Computed values

Ba2La2NiW2O12 (space group #166); r²SCAN+U; nearest-neighbour W–O distance: 1.85 Å; nearest-neighbour Ni–O distance: 2.04 Å; nearest-neighbour La–O distance: 2.62 Å; nearest-neighbour Ba–O distance: 2.80 Å
CrTeS (space group #156); r²SCAN+rVV10; nearest-neighbour Cr–S distance: 2.32 Å; nearest-neighbour Cr–Te distance: 2.78 Å
Ba3InCl3F6 (space group #176); DFT (r2SCAN); nearest-neighbour In–F distance: 2.10 Å; nearest-neighbour Ba–F distance: 2.72 Å; nearest-neighbour Ba–Cl distance: 3.16 Å
RbPuIrO6 (space group C2/m); r²SCAN+U; nearest-neighbour Ir–O distance: 1.89 Å; nearest-neighbour Pu–O distance: 1.91 Å; nearest-neighbour Rb–O distance: 3.07 Å